First-principles data

With PBEsol on HSE06 geometries, we obtain for the Y-Ta pair (Y_Hf–Ta_Hf) in hafnium oxide HfO2 [Pca21, #29] (charge -1, spin 1/2, about C1 symmetry, nucleus: Hf with 7 O at 1.99 to 2.25 Å, 3.93 Å from the atom with the most spin) (remark: hardly checked against measurements for such a metal; the electron may be partly the host's own; the isotropic part lacks core polarization) an A_iso(¹⁷⁷Hf) of 9.91 MHz and a ¹⁷⁷Hf anisotropic hyperfine parameter b (A∥ = a + 2b) of 0.61 MHz.